Calculated properties

With HSE06, we obtain for AuNi2Pt3 (P4/mmm) (at 2.5 GPa) a net magnetization of 0.5 μ_B/atom. Calculations on Al2Co7 (P-3m1) with PBEsol yield a net magnetization of 1.1 μ_B/atom. Calculations on Dy4Pt4BiSb3 (P-43m) with PBEsol yield a net magnetization of 1.6 μ_B/atom. Calculations on BeMnGeSiAs4 (I-4) with LAK yield a net magnetization of 0.6 μ_B/atom. Calculations on Pd8CuCo (Cmmm) with PBEsol yield a net magnetization of 0.4 μ_B/atom. With r²SCAN, we obtain for TiRuHf2O8 (Cmmm) (on the lattice of Hf2ZrTiO8) a net magnetization of 0.2 μ_B/atom. Calculations on CsNaMoCl6 (P312) (+2.4% biaxial strain in the (0001) plane) with HSE06 yield a net magnetization of 0.2 μ_B/atom. Calculations on Cr2La2O3Te2 (I4/mmm) with HSE06 (remark: not the ground state) yield a net magnetization of 0.9 μ_B/atom.